DFT results

formula	space group	case	method	remark	result
Cd2Ge2As3P	C2	Nd on Cd's site	r2SCAN+rVV10 with HSE06 band edges	4f levels left out	(+/0) CTL above the VBM 0.81 eV; (+/0) CTL below the CBM 0.00 eV
monoclinic C4H6O7Sr	P21, monoclinic	(100) surface plane, terminated by O over half a layer of H and H, from the bulk band edges	r2SCAN+rVV10	-	electron affinity χ 1.8 eV
monoclinic calcium dialuminate (CaAl4O7)	C2/c, monoclinic	fluorine-on-oxygen substitution, at (0.12, 0.25, 0.65), Wyckoff 8f	r2SCAN with HSE06 band edges	-	unpaired-spin count for q = +1 0.00; unpaired-spin count for q = 0 1; unpaired-spin count for q = -1 0.00
anatase titanium dioxide	I41/amd, tetragonal	defect pair of a nitrogen-on-oxygen substitution and an aluminum-on-titanium substitution	r²SCAN	Al_Ti–N_O(+6) may not be converged	(6+/4+) CTL above the VBM 1.04 eV
monoclinic manganese(III) hydrogen pyrophosphate (MnHP2O7)	P21/c, monoclinic	(001) surface plane, terminated by Mn over HO4, from the bulk band edges	HSE	-	electron affinity χ 5.4 eV
θ-copper dialuminide	I4/mcm, tetragonal	dilute Mg solute	r²SCAN	it replaces Al	enthalpy of dissolution per solute atom at saturation 0.45 eV; volume change 4.2 Å³ per solute atom
wurtzite beryllium oxide	-	interstitial germanium (Ge(i)) diffusion, neutral	HSE	-	migration barrier in the (0 0 1) plane 0.87 eV
orthorhombic silica (SiO2)	C2221, orthorhombic	copper interstitial defect	HSE	-	(2+/+) CTL above the VBM 1.09 eV; (2+/+) CTL below the CBM 6.40 eV; (+/0) CTL above the VBM 5.42 eV; (+/0) CTL below the CBM 2.07 eV; (0/-) CTL above the VBM 6.21 eV; (0/-) CTL below the CBM 1.28 eV
Ruddlesden-Popper strontium orthotitanate	-	(110) surface plane, terminated by half a layer of O over Sr2TiO2, from the bulk band edges	r²SCAN	-	electron affinity χ 3.4 eV
tetragonal zinc tin antimonide (ZnSnSb2)	I-42d, tetragonal	lithium-on-zinc substitution, growth conditions giving the lowest defect formation energy	r2SCAN+rVV10 with HSE06 band edges	-	formation energy in the 0 charge state with the Fermi level at the valence band maximum 0.70 eV; formation energy in the -1 charge state with the Fermi level at the valence band maximum 0.71 eV
orthorhombic BaHfTe3	Pnma, orthorhombic	(001) surface plane, terminated by Te over Ba, from the bulk band edges	HSE	-	electron affinity χ 3.9 eV
Ba2ZnSi2O7	C2/c	Li on Zn's site	DD-RSH-CAM	further charges may be stable	(0/-) CTL above the VBM 2.52 eV; (0/-) CTL below the CBM 5.56 eV
monoclinic Zn2Si2SbAs3	C2, monoclinic	lithium-on-zinc substitution, growth conditions giving the lowest defect formation energy	r2SCAN with HSE06 band edges	-	formation energy with the Fermi level at midgap 0.54 eV
K2TiF5	Pnma	(101) surface, ending in 2 K over KF2, from the bulk band edges	HSE	-	electron affinity χ 0.3 eV
triclinic C11H11NO5Zn	P-1, triclinic	(-111) surface plane, terminated by 3 H over OH3, from the bulk band edges	HSE	-	electron affinity χ 2.5 eV
tetragonal BaSr2F6	I4/mmm, tetragonal	fluorine vacancy, 4d (0, 0.5, 0.25), growth limit minimizing the defect's ΔH_f	r2SCAN with HSE06 band edges	further charges may be stable	formation energy with the Fermi level at midgap -2.05 eV